Computed values

| formula | space group | system | theory | remark | result | experiment |
|---|---|---|---|---|---|---|
| HgPb3Te4 | Pm-3m, no. 221 | - | r2SCAN | - | calculated density 8.293 g/cm^3; mean nearest-neighbor separation 3.219 Å; unit-cell edge length a 6.438 Å; average distance between Pb and its 6 nearest neighbours 3.219 Å; average distance between Hg and its 6 nearest neighbours 3.219 Å | - |
| (001)-oriented Sc3Se surface | Cmcm, no. 63 | 16.9 Å thick layer | LDA | - | average DOS within approximately ±0.2 eV of the Fermi level 1.199 states/eV per atom | - |
| Sr2AsI | - | (11-20) film, about 9 Å thick (on the ordered crystal's own axes), with Sb for the outermost As | PBEsol | - | mean nearest-neighbor separation 3.111 Å; geometric thickness (center to center of the outermost atoms) 7.434 Å; nearest-neighbor distance between a substituted site and the rest of the film 3.149 Å | - |
| NbRhCoGa | I-4m2 | neutral Nb-on-Rh antisite, 32-atom cell, from the pure elements | MACE-MPA-0 (machine-learned potential) | - | E_f 1.7 eV | - |
| PdCoNiSn4 | P1 | - | N12 | doubtful: it includes the strain energy of another functional's geometry | PdNi2Sn4–PdCo2Sn4 mixing energy (C2/m endmembers as reference) -0.416 meV/atom | - |
| Ca2MgAu3Al4 | C222 | Pb substituting for Al (site 1 of 3), 1 in 12 | r2SCAN+SOC | - | energy of substitution 1.3 eV | - |
| LaYAgAl | P4mm, no. 99 | In incorporated on the Al sublattice, site fraction 1/8 | r2SCAN | - | energy of substitution -0.3 eV | - |
| PdCu2Sn2 | P-6m2, no. 187 | - | HSE06 | doubtful: it includes the strain energy of another functional's geometry | formation energy -0.2 eV atom⁻¹ | - |
| trigonal BaSi2 | P-3m1 | - | r2SCAN | - | unit-cell edge length a 4.054 Å; cell length c 5.382 Å; calculated density 4.195 g/cm^3; mean nearest-neighbor separation 2.733 Å; average distance between Ba and its 6 nearest neighbours 3.307 Å | a = 4.047, c = 5.33 Å (high-pressure form, EuGe2 type, X-ray diffraction), density = 4.26 g/cm³ (high-pressure form, EuGe2 type) |
| HfAuAg | I4mm, no. 107 | neutral interstitial C atom, pure-element reservoirs, 27-atom supercell | r2SCAN+SOC | doubtful: it includes the strain energy of another functional's geometry | E_f 1.9 eV | - |
| Bi2AsSe | R-3m, no. 166 | - | r2SCAN+D3(BJ)+SOC | - | average DOS within approximately ±0.2 eV of the Fermi level 0.435 states/eV per atom; average Fermi velocity 8.270 10⁵ m/s | - |
| MgTi2Rh3 | P4/mmm | neutral Ti vacancy, 24-atom cell, from the pure elements | SG4 | - | E_f 2.6 eV | - |
| YScAu2Ga2 | - | (11-20) film, about 9 Å thick, with Hg for the outermost Au | HSE06 | - | calculated electronic band gap 0.0 eV | - |
| SrMgIrO6 | P312, no. 149 | - | PBEsol | - | elastic constant C33 92.78 GPa; elastic constant C44 39.45 GPa; Hill-averaged Poisson ratio 0.321; vL (polycrystal) 4.875 km/s; S-wave velocity of the polycrystalline material 2.504 km/s; Debye temperature from elastic constants 348.7 K | - |
| Ru5Rh | P-6m2 | (11-20) surface, 6.7 Å film | PET-MAD-S 1.6 (machine-learned potential) | - | surface formation energy 3.4 J/m2 | - |
| SrCuMnSe3 | Cmcm, no. 63 | neutral native Se interstitial, 36-site supercell | PBEsol | - | average DOS within approximately ±0.4 eV of the Fermi level 0.327 states/eV per atom; near-EF spin polarization 68.07 %; total magnetic moment per cell 24 Bohr magnetons; largest single-site spin moment (m_max) 3.880 Bohr magnetons | - |
| (010)-oriented Mg8Au3Sn2 surface | Cmmm, no. 65 | 20.5 Å thick layer | mBEEF | - | work function Φ 4.6 eV | - |
| (100)-oriented Na3VBr6 surface | C2, no. 5 | 10.1 Å thick layer | r2SCAN+D3(BJ) | doubtful: the cells may differ in a second way, such as a distortion that only some of them made, so their differences needn't come from the stated change | conduction band minimum below the vacuum level 5.9 eV | - |
| Sc6GaN7 | I4/mmm, no. 139 | P incorporated on the N sublattice (site 3 of 4), 7.14% P-doped | r2SCAN | - | calculated HOMO-LUMO gap 0.000 eV | - |
| (110)-oriented MgAgSn surface | F-43m, no. 216 | 4.6 Å thick layer | MS-B86bl | - | work function Φ 4.1 eV | - |
| Ca4Mg | I4/m | (110) surface, 6.8 Å film | TM | - | work function Φ 3.0 eV | - |
| (001)-oriented NiPt surface | I4_1/amd, no. 141 | 9.5 Å thick layer | HSE06 | doubtful: it includes the strain energy of another functional's geometry | surface formation energy 1.8 J/m2 | - |
| Mn2Co4AlGe | R-3m | Fe substituting for Mn, 1 in 8 | PBEsol | - | average DOS within approximately ±0.4 eV of the Fermi level 0.455 states/eV per atom; near-EF spin polarization 65.63 %; total magnetic moment per cell 37.01 Bohr magnetons; largest single-site spin moment (m_max) 2.816 Bohr magnetons | - |
| La3CuAl3Si2 | P31m, no. 157 | Ga incorporated on the Si sublattice, site fraction 1/6 | r2SCAN | - | energy of substitution 0.1 eV | - |
| ordered PbS0.4Se0.6 | Immm, no. 71 | neutral vacancy on the Se sublattice (site 1 of 2), 30-site supercell | PBEsol | - | calculated HOMO-LUMO gap 0.054 eV | - |
| SrPd2Sb | Pnma, no. 62 | - | PET-OMat-S (machine-learned potential) | - | formation energy -0.8 eV atom⁻¹ | - |
| (10-10)-oriented Y2Pd6Sb3 surface | P-62m, no. 189 | 6.6 Å thick layer | PBEsol | - | average DOS within approximately ±0.2 eV of the Fermi level 0.795 states/eV per atom | - |
| ScHfPd6 | P4/mmm, no. 123 | Co incorporated on the Pd sublattice (next to 8 Pd and 4 Sc), site fraction 1/24 | r2SCAN | - | near-EF spin polarization -16.02 %; total magnetic moment per cell 1.931 Bohr magnetons; largest single-site spin moment (m_max) 1.977 Bohr magnetons | - |
| Ru8PtRh3 | P-1, no. 2 | dopant pair: middle | HSE06 | - | average DOS within approximately ±0.4 eV of the Fermi level 0.781 states/eV per atom | - |
| Ga6PAs4Sb | Pmm2 | Te substituting for As (site 3 of 4), 1 in 8 | SCAN | doubtful: it includes the strain energy of another functional's geometry | energy of substitution 1.1 eV | - |
| Li2MgSi | F-43m | neutral Li vacancy (next to 4 Li and 4 Mg), 64-atom cell, from the pure elements | PBEsol | - | E_f 0.0 eV | - |
| Ca2Pt3ZnSi4 | C222, no. 21 | Ga incorporated on the Si sublattice (site 1 of 3), site fraction 1/12 | PBEsol | - | average DOS within approximately ±0.4 eV of the Fermi level 0.398 states/eV per atom | - |